Simulation summary

gaseous Ge(OEt), name: ethoxogermanium | binary-encounter-Bethe (BEB) theory on G0W0 levels//ωB97X-D3(BJ) (remark: this method missed its lab check) | peak total electron-impact ionization cross section 11.6 Å²
gaseous InCl3(NHMe2), name: trichloro(dimethylamine)indium | binary-encounter-Bethe (BEB) theory on Hartree-Fock orbitals with an ωB97M-V threshold (remark: this method missed its lab check) | peak total electron-impact ionization cross section 20.3 Å²
gaseous TeMe(NHMe), name: methyl(methylamido)tellurium | binary-encounter-Bethe (BEB) theory on Hartree-Fock orbitals with an ωB97M-V threshold (remark: this method missed its lab check) | peak total electron-impact ionization cross section 13.3 Å²
gaseous GeF3, name: trifluorogermyl radical | binary-encounter-Bethe (BEB) theory on G0W0 levels//ωB97X-D3(BJ) (remark: this method missed its lab check) | peak total electron-impact ionization cross section 6.21 Å²
gaseous ZnH(SH), name: hydrido(sulfanyl)zinc | binary-encounter-Bethe (BEB) theory on Hartree-Fock orbitals with an ωB97M-V threshold (remark: this method missed its lab check) | peak total electron-impact ionization cross section 7.34 Å²
gaseous HfCl3(StBu), name: (tert-butanethiolato)trichlorohafnium | binary-encounter-Bethe (BEB) theory on G0W0 levels//ωB97X-D3(BJ) (remark: not checked against measurements) | peak total electron-impact ionization cross section 29.5 Å² | electron energy at the peak of the ionization cross section 69 eV
gaseous MnF3, name: manganese trifluoride | binary-encounter-Bethe (BEB) theory on G0W0 levels//ωB97X-D3(BJ) (remark: not checked against measurements) | peak total electron-impact ionization cross section 6.94 Å² | electron energy at the peak of the ionization cross section 120 eV
gaseous Te(CF3)Cl, name: chloro(trifluoromethyl)tellurium | binary-encounter-Bethe (BEB) theory on G0W0 levels//ωB97X-D3(BJ) (remark: this method missed its lab check) | peak total electron-impact ionization cross section 12.8 Å²
gaseous NFBr, name: bromofluoronitrogen | binary-encounter-Bethe (BEB) theory on Hartree-Fock orbitals with an ωB97M-V threshold (remark: this method missed its lab check) | peak total electron-impact ionization cross section 5.99 Å²
gaseous ZnEt2, name: diethylzinc (DEZ) | binary-encounter-Bethe (BEB) theory on Hartree-Fock orbitals with an ωB97M-V threshold (remark: this method missed its lab check) | peak total electron-impact ionization cross section 14.4 Å²
gaseous SiH3(iBu), name: isobutylsilane | binary-encounter-Bethe (BEB) theory on G0W0 levels//ωB97X-D3(BJ) (remark: this method missed its lab check) | peak total electron-impact ionization cross section 16.3 Å²
gaseous Ta(SH)3, name: tris(sulfanyl)tantalum | binary-encounter-Bethe (BEB) theory on G0W0 levels//ωB97X-D3(BJ) (remark: not checked against measurements; a ground state's spin is unsure) | peak total electron-impact ionization cross section 18.4 Å² | electron energy at the peak of the ionization cross section 60 eV
gaseous TeCl(NEt2), name: chloro(diethylamido)tellurium | binary-encounter-Bethe (BEB) theory on G0W0 levels//ωB97X-D3(BJ) (remark: this method missed its lab check) | peak total electron-impact ionization cross section 23.2 Å²
gaseous GaF3(NCMe), name: (acetonitrile)trifluorogallium | binary-encounter-Bethe (BEB) theory on G0W0 levels//ωB97X-D3(BJ) (remark: this method missed its lab check) | peak total electron-impact ionization cross section 12.2 Å²
gaseous MnCp(C2Me2)(CO), name: (2-butyne)(carbonyl)(cyclopentadienyl)manganese | binary-encounter-Bethe (BEB) theory on G0W0 levels//ωB97X-D3(BJ) (remark: not checked against measurements; a ground state's spin is unsure) | peak total electron-impact ionization cross section 30.3 Å² | electron energy at the peak of the ionization cross section 78 eV
gaseous Mg(NH2)2, name: diamidomagnesium | binary-encounter-Bethe (BEB) theory on G0W0 levels//ωB97X-D3(BJ) (remark: this method missed its lab check) | peak total electron-impact ionization cross section 8.98 Å²
gaseous Si(NsBu2), name: (di-sec-butylamido)silicon | binary-encounter-Bethe (BEB) theory on Hartree-Fock orbitals with an ωB97M-V threshold (remark: this method missed its lab check) | peak total electron-impact ionization cross section 26.7 Å²
gaseous GaOI, name: iodooxogallium | binary-encounter-Bethe (BEB) theory on G0W0 levels//ωB97X-D3(BJ) (remark: this method missed its lab check) | peak total electron-impact ionization cross section 9.58 Å²
gaseous ScI2, name: scandium diiodide | binary-encounter-Bethe (BEB) theory on Hartree-Fock orbitals with an ωB97M-V threshold (remark: not checked against measurements; its ionization threshold is unsure) | peak total electron-impact ionization cross section 14.8 Å² | electron energy at the peak of the ionization cross section 53 eV
gaseous NiPr2, name: diisopropylaminyl radical | binary-encounter-Bethe (BEB) theory on G0W0 levels//ωB97X-D3(BJ) (remark: this method missed its lab check) | peak total electron-impact ionization cross section 19.7 Å²
gaseous SnCl3Br, name: bromotrichlorotin | binary-encounter-Bethe (BEB) theory on G0W0 levels//ωB97X-D3(BJ) (remark: this method missed its lab check) | peak total electron-impact ionization cross section 17.2 Å²
gaseous La(SH)2, name: bis(sulfanyl)lanthanum | binary-encounter-Bethe (BEB) theory on G0W0 levels//ωB97X-D3(BJ) (remark: not checked against measurements) | peak total electron-impact ionization cross section 16.7 Å² | electron energy at the peak of the ionization cross section 54 eV
gaseous Zn(nBu), name: butylzinc | binary-encounter-Bethe (BEB) theory on G0W0 levels//ωB97X-D3(BJ) (remark: this method missed its lab check) | peak total electron-impact ionization cross section 15.3 Å²
gaseous TiF2(OH), name: difluoro(hydroxo)titanium | binary-encounter-Bethe (BEB) theory on G0W0 levels//ωB97X-D3(BJ) (remark: not checked against measurements) | peak total electron-impact ionization cross section 7.91 Å² | electron energy at the peak of the ionization cross section 104 eV